Computed values

Q: What does r²SCAN give for the H interstitial in Mn6Si2B in P-62m?
A: The change in total magnetization of the cell upon insertion of one H atom is 0.27 μB and the drop in the cell's total magnetization with one H atom added is -0.27 μB.